DFT results

r2SCAN predicts that Ta2Nb8C9 (tantalum niobium carbide) (C2, monoclinic) (no spin) has a ρ_calc of 9.01 g/cm³, a cohesion energy of 7.84 eV atom⁻¹ and a N(E_F) of 0.321 per eV per atom.
r2SCAN predicts that TiTa4S10 (C2/m) has a ρ_calc of 5.93 g/cm³, a decomposition energy ΔE_d (compound minus competing phases) of 12 meV per atom, a cohesion energy of 5.65 eV atom⁻¹ and a N(E_F) of 0.43 per eV per atom.
r2SCAN predicts that the Ho-Ni-Ga compound HoNiGa4 (Cmcm, orthorhombic) has a ρ_calc of 8.37 g/cm³, a decomposition energy ΔE_d (compound minus competing phases) of -3 meV per atom and a N(E_F) of 0.29 per eV per atom.
PBEsol gives Ta3Ge2 (tantalum germanide) (P4/mbm, tetragonal) a ρ_calc of 14.06 g/cm³, a decomposition energy ΔE_d (compound minus competing phases) of 74 meV per atom and a N(E_F) of 0.62 per eV per atom.
r2SCAN+rVV10 predicts that hexagonal gadolinium indate has a ρ_calc of 7.45 g/cm³, a decomposition energy ΔE_d (compound minus competing phases) of -5 meV per atom and a cohesion energy of 5.94 eV atom⁻¹.
r2SCAN predicts that ordered CuInSe0.5S1.5 (C2, monoclinic) has a ρ_calc of 5.02 g/cm³, a decomposition energy ΔE_d (compound minus competing phases) of 3 meV per atom and a cohesion energy of 3.61 eV atom⁻¹.
r2SCAN+rVV10 predicts that scheelite zirconium orthogermanate has a ρ_calc of 6.06 g/cm³, a decomposition energy ΔE_d (compound minus competing phases) of -15 meV per atom and a cohesion energy of 6.45 eV atom⁻¹.
r2SCAN gives Sc4SeS5 (C2/m) a ρ_calc of 3.14 g/cm³, a decomposition energy ΔE_d (compound minus competing phases) of 95 meV per atom and a cohesion energy of 5.39 eV atom⁻¹.
r2SCAN predicts that the Cr-Ir compound Cr3Ir5 (Amm2, orthorhombic) has a ρ_calc of 16.96 g/cm³, a decomposition energy ΔE_d (compound minus competing phases) of 7 meV per atom, a cohesion energy of 6.00 eV atom⁻¹ and a N(E_F) of 0.61 per eV per atom.
r2SCAN gives V36Rh17C18Sb (P-6m2, hexagonal) a ρ_calc of 7.90 g/cm³, a decomposition energy ΔE_d (compound minus competing phases) of 17 meV per atom, a cohesion energy of 6.11 eV atom⁻¹ and a N(E_F) of 0.72 per eV per atom.
r2SCAN predicts that AuO2 (gold dioxide) (P4_2/mnm, tetragonal) has a ρ_calc of 10.73 g/cm³, a cohesion energy of 2.93 eV atom⁻¹ and a N(E_F) of 0.277 per eV per atom.
r2SCAN gives Sr3Ga4O9 (strontium gallium oxide) (P-1, triclinic) a ρ_calc of 4.70 g/cm³, a decomposition energy ΔE_d (compound minus competing phases) of -9 meV per atom and a cohesion energy of 5.19 eV atom⁻¹.
r2SCAN gives LuAsTe (Pnma, orthorhombic) a ρ_calc of 8.63 g/cm³, a decomposition energy ΔE_d (compound minus competing phases) of 61 meV per atom, a cohesion energy of 4.34 eV atom⁻¹ and a N(E_F) of 0.25 per eV per atom.
r2SCAN gives the Ta-Rh-Zn compound TaRh4Zn3 (P4/mmm, tetragonal) a ρ_calc of 11.80 g/cm³, a decomposition energy ΔE_d (compound minus competing phases) of -29 meV per atom, a cohesion energy of 4.90 eV atom⁻¹ and a N(E_F) of 0.20 per eV per atom.
r2SCAN+rVV10 predicts that Cd3Te2Se (Cmc2_1, orthorhombic) has a ρ_calc of 5.73 g/cm³, a decomposition energy ΔE_d (compound minus competing phases) of 7 meV per atom and a cohesion energy of 2.52 eV atom⁻¹.
r2SCAN predicts that ZrMnNi (Amm2) has a ρ_calc of 7.45 g/cm³, a decomposition energy ΔE_d (compound minus competing phases) of 29 meV per atom, a cohesion energy of 4.82 eV atom⁻¹ and a N(E_F) of 0.61 per eV per atom.
r2SCAN predicts that the Ca-Cu-Sn compound CaCu4Sn2 (I4/mcm, tetragonal) has a ρ_calc of 7.08 g/cm³, a decomposition energy ΔE_d (compound minus competing phases) of 24 meV per atom, a cohesion energy of 3.67 eV atom⁻¹ and a N(E_F) of 0.28 per eV per atom.
r2SCAN predicts that Hf2AgN (hafnium silver nitride) (P6_3/mmc, hexagonal) has a ρ_calc of 12.38 g/cm³, a decomposition energy ΔE_d (compound minus competing phases) of 106 meV per atom, a cohesion energy of 6.02 eV atom⁻¹ and a N(E_F) of 0.27 per eV per atom.
r2SCAN gives the Y-Ti-Pt compound YTiPt6 (P4/mmm, tetragonal) a ρ_calc of 16.84 g/cm³, a decomposition energy ΔE_d (compound minus competing phases) of -3 meV per atom, a cohesion energy of 6.34 eV atom⁻¹ and a N(E_F) of 0.42 per eV per atom.
r2SCAN predicts that Ti7Ta8WC16 (P-1) has a ρ_calc of 10.52 g/cm³, a decomposition energy ΔE_d (compound minus competing phases) of 27 meV per atom, a cohesion energy of 7.89 eV atom⁻¹ and a N(E_F) of 0.30 per eV per atom.
r2SCAN+rVV10 predicts that BaGa2As2 (barium gallium arsenide) (P2_1/c, monoclinic) has a ρ_calc of 5.56 g/cm³, a decomposition energy ΔE_d (compound minus competing phases) of -31 meV per atom and a cohesion energy of 3.69 eV atom⁻¹. Experiment gives BaGa2As2 (phase not stated) a density of 5.53 g/cm³ (200 K, calculated from X-ray cell).
r2SCAN gives Sc2TiN (scandium titanium nitride) (Immm, orthorhombic) a ρ_calc of 3.71 g/cm³, a decomposition energy ΔE_d (compound minus competing phases) of 65 meV per atom, a cohesion energy of 5.42 eV atom⁻¹ and a N(E_F) of 0.66 per eV per atom.
r2SCAN gives BaCdP (C2/m) a ρ_calc of 5.24 g/cm³, a decomposition energy ΔE_d (compound minus competing phases) of 34 meV per atom and a cohesion energy of 3.04 eV atom⁻¹.
r2SCAN gives chalcopyrite silver gallium ditelluride a ρ_calc of 5.85 g/cm³, a decomposition energy ΔE_d (compound minus competing phases) of -40 meV per atom and a cohesion energy of 2.90 eV atom⁻¹. When it is measured, the density is 6.05 g/cm³ (chalcopyrite, X-ray) and the cohesive energy is 2.81 eV per atom (mass spectrometry).